First-principles data

Formula & Symmetry & System & Method & Result \\
\hline
RhGe₂ & No. 225 & - & GGA-PBEsol & volume 16.8 Å³/atom \\
NiGa₂S₄ & No. 12 & -3% biaxial strain in the (001) plane & r2SCAN+D3(BJ) & net moment 0.00 μB/atom \\